[r²SCAN+rVV10//rev-vdW-DF2] the reaction Rh(EtCp)(cod)* → Rh(cod)* + (EtCp)* on Rh(211) precovered with 7.3 CO per nm², 1.78 nm² cell, cod: 1,5-cyclooctadiene (remark: the same calculation in rev-vdW-DF2 missed its lab check on clean surfaces' barriers; the slab's lower magnetic state isn't used): forward activation barrier from the adsorbed reactant = 0.75 eV, ETS − E(gas-phase reactant) = -1.99 eV